Simulation summary

Q: What does HSE06 give for Ni2K3F7 (I4/mmm)?
A: The max. abs. magnetic moment per Ni atom (within atomic spheres) is 1.74 μB.